Calculated properties

When Ta at the Cu(111)/TaN(0001) coincidence interface with N-terminated WC-type TaN (substituting on the most open Cu site, one solute atom per 0.66 nm², matched at 4:3 surface cells, rotated by 30°, TaN strained by -0.6% and -0.6%) is calculated with r²SCAN (remark: not checked against measurements; an idealized interface, with no sites tried inside the TaN; the two sides sheared, so it depends on the coverage), the solute segregation energy, referenced to a substitutional site in bulk Cu (negative values favour segregation) is 0.03 eV. We ran DLPNO-CCSD(T)/CBS//B3LYP-D4 plus ωB97M-V/SMD solvation with no outer waters and a literature proton hydration energy on the aqueous equilibrium [Pt(H2O)4]²⁺ ⇌ [Pt(OH)(H2O)3]⁺ + H⁺ (remark: the same calculation in ωB97M-V/SMD missed its lab check; the method's mean absolute error on like measurements is 4.4 log units) and found that its −log K$_{a}$ at 25 °C is -1.9. When a Pca2_1 Hf$_{0.5}$Zr$_{0.5}$O$_{2}$ (011) slab in vacuum (8 cation layers) (polar axis c, Hf and Zr in alternate planes, bare, faces named by its polarization as cut) is calculated with r2SCAN+rVV10 (remark: not checked against measurements; the film left that phase as it relaxed, and what it became depends on the search), the mean bond length in cation plane 7 from the P+ surface is 2.136 Å and the mean bond length in cation plane 8 from the P+ surface is 2.110 Å. We ran HISS on a Si vacancy near the SiO$_{2}$/4H-SiC interface, with SiO$_{2}$ on both polar faces (3.2 Å into the 4H-SiC from interface 1, the Si face, (0001), of 4H-SiC against SiO2, at a site bonded to 4 C) (remark: one site in one model; a metastable level in HSE06; the defect moves or rebonds away from this site; the same calculation in HSE06 missed its lab check) and found that its E(+1/0) − E$_{V}$ in terms of the 4H-SiC valence band edge is 2.73 eV and its E(0/-1) − E$_{V}$ in terms of the 4H-SiC valence band edge is 1.29 eV. We ran r2SCAN+rVV10//rev-vdW-DF2 on SiF_ads + H_ads -> HF_ads + Si_ads on TaSi$_{2}$(10$\bar{1}$2) (Si-terminated) (remark: the same calculation in rev-vdW-DF2 missed its lab check) and found that its E$_{TS}$ − E$_{IS}$, with the reactants adsorbed separately as the initial state is 2.33 eV. When a (750)-oriented surface of wolfram [Im$\bar{3}$m] (unreconstructed, vicinal to (110)) is calculated with LDA on rescaled PBEsol geometries (remark: not checked against measurements), the surface energy σ is 3.94 J m-2. In the lab, W (Im-3m) shows a mean surface energy of 2.9 J/m² (crystal-vapor). When Au single atom + 2 V_S2 (adjacent columns) in free-standing 1H-WS$_{2}$ monolayer is calculated with HSE06+rVV10 on r2SCAN+rVV10 geometries (remark: not checked against measurements), the through-plane migration barrier across the sheet from the landing site is 3.01 eV. When an isolated pair of neutral Cs and Hg atoms (lowest electronic state found, relative to the separate atoms) is calculated with scalar-relativistic r2SCAN (remark: not checked against measurements), the interaction energy at a separation of 0.9 Å is 586.9 eV, the interaction energy at a separation of 1 Å is 372.3 eV, the interaction energy at a separation of 1.1 Å is 239.2 eV, the interaction energy at a separation of 1.2 Å is 156.4 eV, the interaction energy at a separation of 1.3 Å is 104.2 eV and the interaction energy at a separation of 1.4 Å is 70.65 eV. When the gas-phase reaction cyclo[C(CH2CH3)CH2CH2CH2CH2CH] → cyclo[C(CH2)CH2CH2CH2CH2CH] + CH3 is calculated with PBE0-D3(BJ), the 298 K enthalpy of reaction is 304.6 kJ mol⁻¹ and the ΔS$_{rxn}$ (298 K, 1 bar) is 169 J/(mol K). When BuSH adsorbed on bare Cu(111) (coverage 1.14 per nm², intact) is calculated with r2SCAN+rVV10, the shortest S(adsorbate)-Cu(surface) bond length is 2.33 Å and the largest change in d(S–C) from the free to the adsorbed molecule is 0.018 Å. We ran one-shot HSE06 on r2SCAN+rVV10 orbitals and geometries on a freestanding (100)-oriented film of SnO$_{2}$ in the α-PbO$_{2}$ structure (Pbcn, 8 cation layers thick) (indexed on a 4.7 × 5.7 × 5.2 Å cell, bare) (remark: not checked against measurements; the k-mesh can miss a band edge) and found that its ionisation energy (mean of both faces) is 9.13 eV. When vacancy-compensated Zr-doped rocksalt GaN (Zr on 6.25% and vacancies on 2.08% of all cation sites) (stress-free, one quasi-random Ga44Zr3N48 cell) is calculated with r2SCAN+rVV10, the average Bader charge of Ga is 1.75 e, the average Bader charge of Zr is 2.40 e and the average Bader charge of N is -1.75 e. We ran HSE06 ΔSCF on r2SCAN+rVV10 geometries on a Si atom (in H6NSi2; bonded to 3 H and N; one of 2 alike) of reacted trisilylamine (split into SiH3 (on O) and H6NSi2 (on Zr)) on bare, unpassivated ($\bar{1}$11) surface of the monoclinic polymorph of ZrO$_{2}$ (coverage 0.75 per nm²) (remark: not checked against measurements; other products may be lower) and found that its Si 2p3/2 core-electron binding energy shift (ΔCEBE) relative to Si attached to 3 H and N in an isolated SiH$_{3}$(NSi$_{2}$H$_{6}$) molecule is -1.30 eV. We ran optB88-vdW//rev-vdW-DF2 on scission of surface-bound CNH into surface-bound NH and a carbon adatom on Mo(110) (remark: the same calculation in rev-vdW-DF2 missed its lab check) and found that its energy barrier for the surface reaction from the adsorbed initial state is 0.95 eV. We ran ωB97M-V/SMD//B3LYP-D4 with no outer waters on Zr(C$_{3}$H$_{3}$O$_{4}$)(OH)(H$_{2}$O)$_{5}$²⁺ (aq) (dodecahedral, singlet, ligand bound by 2 carboxyl O, protonated at carboxyl O; ligand, in any protonation state: malonate) and found that its lowest Zr–O(carboxyl) Wiberg bond index is 0.30, its Zr–O(ligand carboxyl) Wiberg bond order (max.) is 0.59, its Wiberg bond index (WBI) between Zr and the hydroxo ligand is 0.93, its minimum Zr–water Wiberg bond order is 0.32 and its WBI_max(Zr–OH₂) is 0.36. When ZnO:Ta (P6₃mc) with [Ta] = 8.8×10²⁰ cm⁻³ (2.08% of Zn sites) (periodic array of neutral dopants, at the undoped r2SCAN lattice, site symmetry 3m, no spin-orbit coupling) is calculated with TASK on r2SCAN geometries (remark: the same calculation in HSE06 missed its lab check), the calculated change in E$_{g}$ with doping (host-like valence edge to host-like conduction edge) is 0.571 eV. When H interstitial near the amorphous HfO$_{2}$/amorphous In$_{3}$GaZn$_{2}$O$_{8}$ interface (5.6 Å into the amorphous HfO2 from interface 2, bonded to 1 Hf + 1 O at charge +1, bonded to 2 Hf at charge -1, Fermi level at the VBM of amorphous In3GaZn2O8, against H2 molecules) is calculated with r²SCAN (remark: one site in one model; not checked against measurements), the defect formation energy in charge state +1 is -2.03 eV and the defect formation energy in charge state -1 is 3.00 eV. We ran HSE on Sn substitutional at the S site of freestanding single-layer 1T-HfS$_{2}$ (remark: a shallow level, mostly set by the cell's size; depends on the cell's size; such values missed their lab check) and found that its (+2/+1) thermodynamic transition level above the valence band edge is 1.55 eV, its (+2/+1) thermodynamic transition level below the conduction band edge is 0.63 eV and its defect level ε(+2/+1) with respect to the vacuum level is -5.50 eV. We ran r2SCAN on r2SCAN+rVV10 geometries on a surface Si atom (bonded to 3 Si, and to Ta of the adsorbate; 0.2 Å below the adsorbate-free surface's top heavy atom) beside reacted Ta(NMe2)5 (split into C6H18N3Ta (on Si) and 2 × C2H6N (on Si)) on bare Si(100), with buckled dimers (p(2×2)) (coverage 0.85 per nm²) (remark: other products may be lower) and found that its ground-state q$_{Bader}$(Si) is -0.23 e and its Q$_{Bader}$ of Si (final state, incl. core-hole charge) is -1.32 e. We ran r2SCAN on r2SCAN+rVV10 geometries on one He atom in amorphous SiO2 (at one cell's lowest site, centred 3.05 Å from the nearest atom of the undisturbed glass, closest contact He to O 3.05 Å) (remark: not checked against measurements; a learned potential made the glass) and found that its solution energy (relative to the free gas, negative if bound) is -0.01 eV. We ran r²SCAN on a Re$_{\mathrm{Au}}$ center in gold [Fm$\bar{3}$m] (remark: it's magnetic in only some functionals) and found that its relaxation volume in a 216-site supercell is -1.9 Å^3, its distance from the point-defect atom to the closest gold atom is 2.88 Å, its Q$_{Bader}$(Re), defect atom is 0.73 e and its local magnetic moment of the Re defect atom, positive when parallel to the cell's total moment is 2.07 μ_B. When the etch step (*N)2(*NH)Si(NH2) + HF(g) → (*N)2SiF(NH2)···*NH2 (HF adding across the Si-N back bond (to *NH)) on amorphous Si3N4 with 4.3 NH2 and 4.3 NH per nm² (at the Si that starts bonded to N at 1.71, N at 1.71, N at 1.81 and N at 1.85 Å, 1.16 nm² cell) is calculated with HSE06-D3(BJ)//r2SCAN+rVV10 (remark: r2SCAN+rVV10 missed its lab check on barriers; a lower path may exist; its edge-sharing tetrahedra may be unusually reactive; one patch of a glass that a learned potential made; one site of one small amorphous model; the surface is metastable, as it has a lower form), the barrier height ΔE‡ above the adsorbed pre-reaction complex is 1.74 eV and the transition-state energy minus the sum of the isolated reactant energies is 0.84 eV. We ran PW6B95-D3(BJ)//ωB97X-D3(BJ) on the exit-channel complex of the gas-phase IrF$_{6}$ + Al(C$_{2}$H$_{5}$)$_{3}$ → Ir(C$_{2}$H$_{5}$)F$_{5}$ + Al(C$_{2}$H$_{5}$)$_{2}$F ligand exchange (quartet) (remark: not checked against measurements; strong spin-orbit coupling is left out) and found that its ΔH(298 K) relative to separated reactants is -568.4 kJ mol⁻¹. We ran r2SCAN+rVV10//rev-vdW-DF2 on cyclo[C(CH(CH3)2)CH2CH2C(CH3)CHCH] adsorbed on Ru(0001) (remark: the same calculation in rev-vdW-DF2 missed its lab check) and found that its chemisorption or physisorption energy (negative if bound) is -2.97 eV and its reaction energy of formation from gaseous CH$_{4}$ and gaseous H$_{2}$ is 6.85 eV.